## Mo2VTiN4(11-20) surface (P-6m2, hexagonal), 7.0 Å film
HSE06 results
workfunction: 4.0 eV